Ti₃Sn [Pmmn] | r2SCAN+D3(BJ)+SOC | density of states N(E) averaged over approximately EF ± 0.2 eV 1.006 states/eV per atom